With r2SCAN+rVV10, we obtain for Br2 adsorbed on fluorinated α-Al2O3(0001), with 15.3 bridging F per nm² (coverage 0.73 per nm², intact) a shortest nonbonded distance from adsorbate Br to surface Al of 3.98 Å and a largest change in Br-Br bond length on adsorption of 0.001 Å.